| Compound | Space group | Functional | Cell volume per atom [A^3/atom] |
|---|---|---|---|
| In₂SbAsSn₂S₂ | Pm, monoclinic | DFT-r2SCAN | 29.2 |
| TaWS₂Se₂ | Cm, monoclinic | rVV10 | 20.6 |
| TaNbO₅ | P4/nmm, tetragonal | DFT-HSE06 | 14.1 |
| Y₂MnS₄ | Fd3̄m, cubic | PET-OMat-S (machine-learned potential) | 24.3 |